DFT results

According to PBEsol on HSE06 geometries, the mean line of the regular Hf atoms inside the amorphous HfO2 in a stack of amorphous SiO2 capped with amorphous HfO2 (model no. 2) (remark: one small model of the interface; the frozen core made Hf's shifts 21% too large in test molecules) has a standard deviation over atoms of the initial-state Hf 4f shift of 0.29 eV. According to PBEsol on r2SCAN geometries, the mean line of the regular Hf atoms 3 to 5.5 Å from the metal in the monoclinic HfO2(010) in a stack of monoclinic HfO2(010) between W(110) electrodes (remark: one small model of the interface; the frozen core made Hf's shifts 21% too large in test molecules) has a standard deviation over atoms of the initial-state Hf 4f shift of 0.19 eV.